Simulation summary

hydroxylated (-111) surface of monoclinic ZrO$_{2}$ with 4.5 bridging OH groups per nm², surface Zr atom (bonded to 6 O and H; 1.6 Å below the adsorbate-free surface's top heavy atom) beside intact adsorbed SiHMe3, adsorbate coverage of 0.75 per nm² | HSE06 ΔSCF on r²SCAN+rVV10 geometries (remark: its lab check passed, but had no case like this; its calibration, in a metal, may not carry over; less sure for a transition metal in a compound) | core-level Zr 3d5/2 binding energy (from the vacuum level of the adsorbate-free surface, calibrated to one measured line): 185.84 eV